DFT results

[PBEsol] SmCu2Sn2 (space group P4/nmm), (100) surface, 6.6 Å film: magnetization M = 1.2 μ_B/atom
[optB88-vdW] CrAsS4 (space group C2/m): magnetization M = 0.5 μ_B/atom
[PBEsol] CrSr2BaF8(110) surface (space group P-1, no. 2), film 7.1 angstroms in thickness: magnetization M = 0.3 μ_B/atom
[r2SCAN] L21 InAg2Er(110) surface, film 9.7 angstroms in thickness: magnetization M = 0.7 μ_B/atom
[PBEsol+SOC] NiFe2W(100) surface (space group I-4m2, no. 119), film 3.6 angstroms in thickness: magnetization M = 1.3 μ_B/atom
[optPBE-vdW] V2HfNb3GeSi2 (space group Amm2, no. 38): magnetization M = 0.2 μ_B/atom
[r2SCAN] CoBaO2 (space group P3121, no. 152): magnetization M = 0.8 μ_B/atom
[optPBE-vdW] PuOBr (space group P4/nmm), (100) surface, 8.1 Å film: magnetization M = 1.7 μ_B/atom
[rev-vdW-DF2] Y4Al3FeI4 (space group Cm): magnetization M = 0.0 μ_B/atom
[r2SCAN+rVV10] Pt3V2Se5Te5 (space group Cm, no. 8), sheet, N = 2 layers: magnetization M = 0.1 μ_B/atom
[HSE06] RhLaBa2O6(110) surface (space group Fm-3m, no. 225), film 9.0 angstroms in thickness: magnetization M = 0.2 μ_B/atom
[HSE06] NiPt2Co(11-20) surface (space group R-3m, no. 166), film 5.3 angstroms in thickness: magnetization M = 1.0 μ_B/atom
[HSE06] FePt4Zn (space group P4/mmm), (110) surface, 5.8 Å film: magnetization M = 0.7 μ_B/atom
[r2SCAN] Sc4Fe2SiGe3 (space group Cm, no. 8): magnetization M = 0.3 μ_B/atom
[r2SCAN] FeNi3(110) surface (space group P4/mmm, no. 123), film 7.0 angstroms in thickness: magnetization M = 1.3 μ_B/atom
[r2SCAN] GaCoIrSc(110) surface (space group F-43m, no. 216), film 10.7 angstroms in thickness (remark: doubtful): magnetization M = 0.2 μ_B/atom
[r2SCAN] VTa2O6 (space group C2/m, no. 12): magnetization M = 0.3 μ_B/atom
[r2SCAN] Ti4CrPd3 (space group P4/mmm), (110) surface, 8.3 Å film: magnetization M = 0.5 μ_B/atom
[HSE06] Pd3PtNi6 (space group Pm) (remark: doubtful: the cells may be in different spin or electronic states, so their differences needn't come from the stated change): magnetization M = 0.7 μ_B/atom
[PBEsol] Ni3Pt(100) surface (space group I4/mmm, no. 139), film 9.0 angstroms in thickness: magnetization M = 0.6 μ_B/atom
[PBEsol] RhMnBaAs2 (space group I-4m2, no. 119): magnetization M = 0.4 μ_B/atom
[r2SCAN] TaCo5 (space group Cmmm), (100) surface, 7.1 Å film: magnetization M = 1.2 μ_B/atom
[LDA] FeIn2S4 (iron indium sulfide) (space group I-42m, no. 121): magnetization M = 0.6 μ_B/atom
[HSE06] Co2LaP2 (space group P4/nmm, no. 129): magnetization M = 0.2 μ_B/atom; vs measured: Co2LaP2 (I4/mmm): saturation moment per atom = 0.16 μB
[HSE03] Ni2TbGe2 (space group I4/mmm, no. 139): magnetization M = 1.2 μ_B/atom
[HSE06] TlCoCl3 (thallium cobalt trichloride) (space group P63/mmc, no. 194): magnetization M = 0.6 μ_B/atom
[PBEsol] Cu2Co3(10-11) surface (space group R-3m, no. 166), film 6.4 angstroms in thickness: magnetization M = 1.0 μ_B/atom
[HSE06] MnTiHfBa3O9 (space group P3m1, no. 156): magnetization M = 0.2 μ_B/atom
[PBEsol] U2SbN2 (space group I4/mmm), (101) surface, 3.6 Å film: magnetization M = 0.6 μ_B/atom
[r2SCAN+rVV10] Sn2AuCo3(10-10) surface (space group P-3m1, no. 164), film 3.7 angstroms in thickness: magnetization M = 1.0 μ_B/atom
[PBEsol] CaMnOS (space group Cmc21) (remark: not the ground state): magnetization M = 1.2 μ_B/atom
[PBEsol] wolframite-type iron(II) molybdate: magnetization M = 0.7 μ_B/atom